Calculated properties

In2Ga2SSe3 (P3m1), +2.4% biaxial strain in the (0001) plane
functional: DFT-LDA
theoretical energy gap: 0.19 eV

Mn2SeTe (P-4m2)
functional: PET-OMat-S (machine-learned potential)
remark: not the ground state; without LO-TO splitting
highest-frequency Γ mode without LO–TO splitting: 192 1/cm

MoSi6W2 (C222), -1% biaxial strain in the (001) plane
functional: PET-OMAD-S+D3(BJ) (machine-learned potential)
min. optical phonon freq. at Γ (imag. as negative): 153.1 1/cm

N7Nb2Ti5 (C2/m)
functional: DFT (PBE)
ΔEf: -1.51 eV/atom

WMo3N4 (P-3m1), -2% uniaxial strain along [1-100]
functional: DFT-LDA
average DOS within approximately ±0.2 eV of the Fermi level: 0.438 states/eV per atom
strain energy: 6.686 meV atom⁻¹
σ (uniaxial, tension positive): -10.90 GPa

AgLaSeTe (R3m)
functional: HSE06@PBE
theoretical Eg (direct): 2.638 eV

GeF4, sheet
functional: DFT (PBE)
mean nearest-neighbor separation: 1.804 Å
separation of the outermost nuclei along the surface normal: 3.459 Å
a-axis length: 3.833 Å
mean bond length between the Ge site and its 6 nearest neighbours: 1.854 Å

yttrium tantalate (YTaO4) (P-4m2)
functional: DFT-LDA
remark: doubtful
hole effective mass (harmonic mean over directions): 1.267 mₑ

HfS8Sn3 (R-3m), +0.5% biaxial strain in the (0001) plane
functional: DFT (PBEsol)
hole effective mass (harmonic mean over directions): 0.924 mₑ
strain energy: 0.215 meV atom⁻¹
mean biaxial stress (tension positive): 0.459 GPa

B1 calcium sulfide, -1% uniaxial strain along [001]
functional: B3LYP
remark: doubtful: it includes the strain energy of another functional's geometry
strain energy: 2.018 meV atom⁻¹

NaCl-type magnesium selenide, +0.75% uniaxial strain along [110]
functional: r2SCAN meta-GGA
theoretical Eg (direct): 3.362 eV
lab value: unstrained MgSe (zincblende, F-43m): band gap 4.0 eV

rhombohedral bismuth(III) selenide (R-3m), +2% biaxial strain in the (0001) plane
functional: HSE06 hybrid DFT
theoretical Eg (direct): 0.449 eV
lab value: unstrained Bi2Se3 (rhombohedral, R-3m): band gap 0.3 eV (single crystal)

AlGaHf2 (Cmmm)
functional: DFT (PBE)
distance from Ga to its farthest first-shell neighbor: 3.014 Å

Bi2Ni2SrTi (R3m), +0.8% biaxial strain in the (0001) plane
functional: DFT (PBEsol)
remark: doubtful
average DOS within approximately ±0.2 eV of the Fermi level: 0.235 states/eV per atom

Al4SSe2Te, sheet, +4% uniaxial strain in its plane, at right angles to a shortest lattice vector
functional: PBE+D3(BJ)
remark: without LO-TO splitting
highest-frequency Γ mode without LO–TO splitting: 457 1/cm

PdInAl (F-43m)
functional: DFT (PBE)
ΔEf: -0.43 eV/atom

HS2Sc (Cmc21), +1% biaxial strain in the (010) plane
functional: PBE+D3(BJ)
theoretical energy gap: 1.15 eV

MgCoAu (Amm2), at 2.5 GPa
functional: DFT (PBE)
distance from Mg to its farthest first-shell neighbor: 3.090 Å
ΔV/V0: -2.530 %

AgBr2Cu (P-4m2)
functional: SevenNet-0+D3(BJ) (machine-learned potential)
ΔEf: -0.38 eV/atom

AlBNSb (P-6m2)
functional: PBE+D3(BJ)
mass density: 4.485 g/cm³
mean nearest-neighbor separation: 2.001 Å
a-axis length: 3.466 Å
lattice parameter c: 6.174 Å
mean bond length between the Sb site and its 3 nearest neighbours: 2.001 Å

HfN4Sc3 (Pm-3m)
functional: r2SCAN meta-GGA
min. optical phonon freq. at Γ (imag. as negative): 198.3 1/cm

Ge15Si (Pm), -4.5% uniaxial strain along [010]
functional: DFT (PBEsol)
a-axis length: 7.004 Å
cell length b: 3.830 Å
lattice parameter c: 13.21 Å
mass density: 5.234 g/cm³
mean nearest-neighbor separation: 2.419 Å
smallest first-neighbour distance of silicon: 2.392 Å

SnSi4C5 (I-4m2), +1.5% biaxial strain in the (100) plane
functional: r2SCAN+rVV10
theoretical energy gap: 1.26 eV

AlGaSb2 (R3m), -3% biaxial strain in the (0001) plane
functional: DFT-LDA
strain energy: 22.03 meV atom⁻¹
mean biaxial stress (tension positive): -4.193 GPa